1. HoFeC$_2$ (Cc, No. 9): DFT (r2SCAN) calculated density 8.40 g/cm^3, energy relative to competing phases 19 meV atom⁻¹, DOS at E$_F$ 0.11 per eV per atom